Compound, Case, Method, Remark, Transition level above valence band of 4H-SiC (-1/-2) [eV]
interstitial C near the interface of SiO2 on the polar faces of 4H-SiC, "0.6 Å into the amorphous SiO2 from interface 2, the C face, (000-1), of 4H-SiC against SiO2, bonded to 1 C + 2 O at charge +2, bonded to 1 C + 1 H + 1 O + 1 Si at charge -2", TASK, one site in one model; one charge is only metastable; includes a wider rearrangement of the stack; the defect moves or rebonds away from this site; the same calculation in HSE06 missed its lab check, 3.45